{"compound": "β-Ga2O3 (C2/m) with As on 8.33% of the Ga sites (3.2×10²¹ cm⁻³)", "system": "periodic array of neutral dopants, site beside 6 O, at the undoped r2SCAN lattice, site symmetry m, no spin-orbit coupling", "method": "DFT-r2SCAN", "remark": "not checked against measurements", "calculated mean height above the valence band edge of the impurity band in the forbidden gap [eV]": 1.75, "calculated in-gap impurity band minimum (energy above the VBM) [eV]": 1.18, "calculated energy above the VBM of the top of the impurity band in the bandgap [eV]": 1.96, "occupancy of the in-gap impurity band [%]": 100, "degree of localisation on As of the impurity band in the gap [%]": 29, "contribution of the atoms neighboring As to the in-gap impurity band [%]": 58}
{"compound": "SiGe (F-43m) with Se on 1.56% of the Ge sites (3.7×10²⁰ cm⁻³)", "system": "ordered alloy, periodic array of neutral dopants, at the undoped r2SCAN lattice, no spin-orbit coupling", "method": "LAK on r2SCAN geometries", "remark": "not checked against measurements; its carriers are neither clearly free nor bound", "calculated mean height above the valence band edge of the impurity band in the forbidden gap [eV]": 0.95, "calculated in-gap impurity band minimum (energy above the VBM) [eV]": 0.61, "calculated energy above the VBM of the top of the impurity band in the bandgap [eV]": 1.05, "occupancy of the in-gap impurity band [%]": 97, "degree of localisation on Se of the impurity band in the gap [%]": 14, "contribution of the atoms neighboring Se to the in-gap impurity band [%]": 37}